DFT results

DFT (PBEsol) gives MgRhSb (F-43m) a wavenumber of the lowest-lying optical phonon at the Brillouin zone centre (negative if imaginary) of 171.2 cm^-1.
DFT (PBEsol) gives As1 S3 Sc4 (I4/mmm, tetragonal) a wavenumber of the lowest-lying optical phonon at the Brillouin zone centre (negative if imaginary) of 111.3 cm^-1.
r2SCAN meta-GGA predicts that Ag1 In2 Sn1 Sr1 (I4mm, tetragonal) has a wavenumber of the lowest-lying optical phonon at the Brillouin zone centre (negative if imaginary) of 48.68 cm^-1.
DFT (PBEsol) gives In5 Sr1 (Cmmm, orthorhombic) a wavenumber of the lowest-lying optical phonon at the Brillouin zone centre (negative if imaginary) of 35.15 cm^-1.
SevenNet-l3i5 (machine-learned potential) predicts that Mn1 Rh2 Sc1 (Fm-3m, cubic) has a wavenumber of the lowest-lying optical phonon at the Brillouin zone centre (negative if imaginary) of 106.5 cm^-1.
EAM (force field) predicts that Ti3 W4 (Fmm2, orthorhombic) has a wavenumber of the lowest-lying optical phonon at the Brillouin zone centre (negative if imaginary) of 25.02 cm^-1.
DFT (PBEsol) predicts that Ag1 Ba1 Bi1 Te3 (P2$_{1}$/m, monoclinic) has a wavenumber of the lowest-lying optical phonon at the Brillouin zone centre (negative if imaginary) of 23.80 cm^-1.
DFT (PBEsol) predicts that Au5 Sc1 (P-62m, hexagonal) has a wavenumber of the lowest-lying optical phonon at the Brillouin zone centre (negative if imaginary) of 55.23 cm^-1.